Simulation summary

Formula & Symmetry & System & Method & Result \\
\hline
intermetallic Ta$_{7}$Ir$_{6}$ & R$\bar{3}$m, rhombohedral & (10$\bar{1}$1) facet, 4.5 Å thick film & DFT (PBEsol) & mean density of states in a window of roughly ±0.2 eV centred on E$_{F}$ 1.252 states/eV per atom \\
Sc$_{4}$ZnC$_{2}$Bi & P$\bar{6}$m2, hexagonal & (11$\bar{2}$0) facet, 6.7 Å thick film & hybrid DFT (HSE06) & mean density of states in a window of roughly ±0.2 eV centred on E$_{F}$ 0.203 states/eV per atom \\
intermetallic Fe$_{2}$Pt$_{4}$Ni$_{3}$ & C2/m, monoclinic & (110) facet, 10.2 Å thick film & DFT (PBEsol) & mean density of states in a window of roughly ±0.2 eV centred on E$_{F}$ 1.103 states/eV per atom; spin polarization near E$_{F}$ -42.58 %; largest local magnetic moment (spin contribution) 3.172 μ_B \\
Cu$_{2}$HgSiSe$_{2}$Te$_{2}$ & Fmm2, orthorhombic & (110) facet, 8.9 Å thick film & DFT (PBEsol) & mean density of states in a window of roughly ±0.2 eV centred on E$_{F}$ 0.597 states/eV per atom \\
intermetallic PdAl$_{2}$ & Fm$\bar{3}$m, cubic & - & DFT (r2SCAN) & mean density of states in a window of roughly ±0.2 eV centred on E$_{F}$ 0.365 states/eV per atom; mean magnitude of the group velocity on the Fermi surface 11.14 10⁵ m/s \\
Mo$_{2}$CrRuN$_{4}$ (molybdenum chromium ruthenium nitride) & P3m1, trigonal & (11$\bar{2}$0) facet, 4.2 Å thick film & DFT (r2SCAN) & mean density of states in a window of roughly ±0.2 eV centred on E$_{F}$ 0.559 states/eV per atom \\
intermetallic Zr$_{4}$CoGa & P4/mcc, tetragonal & (101) facet, 4.1 Å thick film & DFT (r2SCAN) & mean density of states in a window of roughly ±0.2 eV centred on E$_{F}$ 1.103 states/eV per atom \\
intermetallic GdCu & Pm$\bar{3}$m, cubic & (110) facet, 14.6 Å thick film & DFT (r2SCAN) & mean density of states in a window of roughly ±0.2 eV centred on E$_{F}$ 0.811 states/eV per atom; spin polarization near E$_{F}$ 14.51 %; largest local magnetic moment (spin contribution) 7.275 μ_B \\
In$_{3}$Se$_{2}$ (indium selenide) & Fdd2, orthorhombic & (100) facet, 6.1 Å thick film & HSEsol & mean density of states in a window of roughly ±0.2 eV centred on E$_{F}$ 0.317 states/eV per atom \\
LaAu2GaSn & P4/nmm & (100) surface, 9.1 Å film & HISS+SOC & mean density of states in a window of roughly ±0.2 eV centred on E$_{F}$ 0.447 states/eV per atom \\
intermetallic HfRuPdGa & I$\bar{4}$m2, tetragonal & - & HSEsol & mean density of states in a window of roughly ±0.2 eV centred on E$_{F}$ 0.208 states/eV per atom; mean magnitude of the group velocity on the Fermi surface 8.622 10⁵ m/s \\
intermetallic TiPdNiAl & F$\bar{4}$3m, cubic & (110) facet, 10.6 Å thick film & DFT (r2SCAN) & mean density of states in a window of roughly ±0.2 eV centred on E$_{F}$ 0.707 states/eV per atom \\